Simulation summary

RPBE gives the vacancy in Co (space group No. 225) a difference in total spin moment between the defective and perfect supercells, M(defect) − M(perfect) of -1.2 μB.